First-principles data

[r2SCAN+U] Ti₄CO₅ (#12): mean imaginary part of the interband dielectric function from 800 to 2500 nm = 7.8
[r2SCAN+rVV10] C₆H₃Cl₂OTl (#14): hydrostatic pressure coefficient of the energy gap = -77.2 meV/GPa, calculated band gap volume deformation potential = 1.03 eV, calculated volume deformation potential of the minimum direct band gap = 0.73 eV, K = 13.3 GPa
[DFT-r2SCAN] FeNi₄Cu₃ (#139) (remark: metallic, and in good metals electrons carry most of the heat): bulk-to-shear modulus ratio = 2.53, longitudinal acoustic velocity = 5.69 km/s, S-wave velocity V_S = 2.89 km/s, average sound velocity = 3.24 km/s, Debye temperature = 434 K, lower limit of lattice thermal conductivity = 1.3 W/m·K
[DFT-r2SCAN] WMn₂B (#63): average QTAIM atomic volume of W = 14.5 Å³, average QTAIM atomic volume of Mn = 10.0 Å³, average QTAIM atomic volume of B = 8.9 Å³
[r2SCAN+rVV10] Ba₂PdBi₆ (#164): Pd–Bi nearest-neighbor distance = 2.85 Å, Ba–Bi nearest-neighbor distance = 3.65 Å
[r2SCAN+U] NiPtGeO6 (P-31c): d ln M/d ln V = 0.00, K = 152 GPa
[DFT-r2SCAN] Y₂TaB₆ (#191): interband imaginary permittivity ε″ at 3 eV = 12, interband imaginary permittivity ε″ at 5 eV = 7.8
[r2SCAN+rVV10] Rb₂Li₂ThSe₄ (#12): energy above the convex hull = 0.0 meV/atom, cohesive energy = 4.16 eV/atom, ρ = 4.80 g/cm3, spin-orbit-corrected formation energy per atom = -1.706 eV/atom